Calculated properties

amorphous silicon oxycarbide with 9% C and no H (modelled as Si42C10O64), reaction Si-O + HF → Si-F + H-O of one molecule with one Si-O bond, at one 1.7 Å bond picked for a low transition state, with the attacked Si bonded to 3 O and 1 C, and the leaving O to 2 Si at an angle of 125° to the bond, at the transition state
functional: r²SCAN+rVV10
remark: the glass is a bond-switching model
Bader charge of the attacked Si: 3.10 e
Bader charge of the leaving O: -1.56 e
Bader charge of the molecule's F: -0.80 e
Bader charge of the transferred H: 0.71 e

gas-phase silylation Ru(C2H5)Cp(CO)2 + SiH4 → Ru(C2H5)(SiH3)(CO)2 + CpH
functional: transition-state theory with Eckart tunneling on PBE0-D3(BJ)//ωB97X-D3(BJ)
remark: not checked against measurements
log10 of the rate constant in cm³ molecule⁻¹ s⁻¹ (100 °C, high-pressure limit): -37.0
log10 of the rate constant in cm³ molecule⁻¹ s⁻¹ (200 °C, high-pressure limit): -32.1
log10 of the rate constant in cm³ molecule⁻¹ s⁻¹ (300 °C, high-pressure limit): -28.8
log10 of the rate constant in cm³ molecule⁻¹ s⁻¹ (400 °C, high-pressure limit): -26.5

SiH₄ adsorbate on IrSi(011) with Si termination, indexed with axes b < a < c
functional: rev-vdW-DF2
remark: some starts fell apart, so it may be short-lived
zero-point energy change on adsorption: 0.02 eV
net Bader charge on the adsorbate: 0.00 e
work function change on adsorption (one adsorbate per 1.57 nm²): -0.12 eV
highest harmonic wavenumber of the adsorbate: 2180 cm-1

binding of C₂F₃O₂⁻ to [Cu(H₂O)₄]⁺ in water to form [Cu(C₂F₃O₂)(H₂O)₃] and H₂O, ligand, in any protonation state: trifluoroacetate
functional: PBE0-D3(BJ)/SMD//B3LYP-D4 with 12 explicit outer waters
remark: the same calculation in ωB97M-V/SMD missed its lab check; the method's mean absolute error on like measurements is 2.2 log units
log10 of the binding constant at 25 °C: 0.8